First-principles data

## gas-phase abstraction from Al(CH3)2Cl by SiCl3 to form Al(CH3)2 and SiCl4
ωB97X-D3(BJ) results
Hirshfeld charge on the Al in the first product: 0.37 e
Si-Cl distance (new bond in the second product): 2.02 Å
Si-Cl Mayer bond order (new bond in the second product): 1.25
Hirshfeld charge on the Si in the second product: 0.34 e